Simulation summary

When one impact of a neutral 50 eV Ar atom on clean (100) surface of Si0.5Ge0.5 with a p(2×2) arrangement of buckled dimers (incident along the normal, aimed at a point 0.1 Å from the highest atom, which is Ge, on a line that passes 0.09 Å from Ge at the top and 1.84 Å from Ge 1.7 Å below the top, slab at 0 K) is calculated with r2SCAN molecular dynamics (remark: not checked against measurements; the slab is thin for this impact; one trajectory, not a mean), the exit angle of the Ge ejected from the back (from the normal, the lower of its 2 distinct values) is 28 degrees and the exit angle of the Ge ejected from the back (from the normal, the higher of its 2 distinct values) is 49 degrees.

We ran r2SCAN-D4//ωB97X-D3(BJ) on the gas-phase oxidative addition Mo(EtCp)2 + Si2H6 → Mo(EtCp)2(SiH3)2 (remark: the same calculation in ωB97M-V missed its lab check on activation energies) and found that its TS enthalpy relative to isolated reactants (triplet surface, T = 298 K) is 31.8 kJ mol⁻¹.

When an unsupported 6-cation-layer Hf0.5Zr0.5O2 (-111) slab cleaved from the monoclinic P21/c phase (Hf and Zr in alternate planes, with 2 H2O taken up on each face, doped with 2 La for Hf and 1 O vacancy per 44 Å² cell, dopants in the outermost cation layer at the face with the higher vacuum level before doping) is calculated with PBEsol on r2SCAN+rVV10 geometries (remark: not checked against measurements; includes a lasting rearrangement of the host; sensitive to the arrangement of H), the Δ(ΔE_vac) on doping (higher minus lower vacuum-level face of the undoped film) is -0.34 eV.

We ran hybrid DFT (HSE06) on F on O's site next to a vacancy of O in HfSiO4 [I41/amd] (charge 0, spin 1/2, about Cs symmetry, nucleus: Si with 2 O at 1.69 Å, with the most spin) (remark: this charge is never the stable one) and found that its spin density integrated over the atom's Voronoi cell is 0.411 electrons, its s-orbital spin population in the atom's PAW sphere is 0.006 electrons, its p contribution to the site's PAW-sphere spin magnetisation is 0.160 electrons and its d-orbital spin population in the atom's PAW sphere is 0.015 electrons.

When the etch step *TiF2 + *F → TiF3(g) (the Ti is an adatom, and takes F from the terrace) on Ti(0001) with 7.6×10¹⁴ F/cm² on its terrace (surface area of 1.19 nm² per cell) is calculated with RPBE//r2SCAN+rVV10 (remark: not checked against measurements; a higher saddle may lie on the way; its electronic state is in doubt; r2SCAN+rVV10's magnetism here may be an artefact), the activation energy is 0.74 eV and the Ea,rev (from the adsorbed products) is 0.18 eV.

We ran r2SCAN+rVV10 on the reaction SiMe3(NMe2) → SiMe3* + NMe2* (dissociative adsorption) on pristine Ir(111) surface (A = 1.02 nm² per surface cell) (remark: not checked against measurements; a structure isn't fully relaxed) and found that its reactant adsorption energy (negative if bound) is -1.42 eV and its energy change on going from the separated reactants to the product is -1.30 eV.

We ran DD-PBE0 on HSE06 geometries on Si replacing Hf paired with the O self-interstitial in ordered Hf0.5Zr0.5O2 [Pc] (polar orthorhombic phase, Hf and Zr in alternate (001) planes, charge -1, spin 1/2, about C1 symmetry, nucleus: O with 1 O at 1.98 Å, 1 Hf at 2.04 Å and 2 Zr at 2.16 to 2.20 Å, 1.98 Å from the atom with the most spin) (remark: this charge is never the stable one) and found that its ¹⁷O isotropic hyperfine coupling constant is -59.1 MHz, its anisotropic part b of the ¹⁷O hyperfine interaction (A∥ = a_iso + 2b) is -75.9 MHz, its CQ(¹⁷O) is -6.44 MHz and its spin density integrated over the atom's Voronoi cell is 0.460 electrons.

We ran ωB97M-V//ωB97X-D3(BJ) on the gas-phase dissociative ionization e⁻ + YEt2(NH2) → YEt(NH2)⁺ (rearranged) + C2H5 + 2 e⁻ (remark: not checked against measurements) and found that its thermodynamic threshold (T = 0 K) is 7.98 eV.